Formula & System & Theory & Remark & E_int at R = 0.9 Å [eV] & E_int at R = 1 Å [eV] \\
\hline
isolated neutral La–Re atom pair & ΔE = E_pair − ΣE_atom, lowest electronic state identified & scalar-relativistic r²SCAN & not checked against measurements & 501.7 & 310.2 \\